DFT results

1. calcite-type titanium borate: r²SCAN energy of formation -2.86 eV per atom
2. Ba3Se2O9 in P63/mmc: r²SCAN energy of formation -1.90 eV per atom
3. ordered GaAl2O5 in Pnnm: r2SCAN+rVV10 energy of formation -2.65 eV per atom
4. Gd(SeO3)Cl in Pnma: r²SCAN energy of formation -2.19 eV per atom
5. Pd7B3 in P63mc: r²SCAN energy of formation -0.25 eV per atom
6. LiSrAgSiS4 in I-4: r²SCAN energy of formation -1.30 eV per atom
7. TaNbSe in P4/nmm: vdW-DF-cx energy of formation -0.55 eV per atom
8. TmV3O9 in C2/c: r2SCAN+U energy of formation -2.71 eV per atom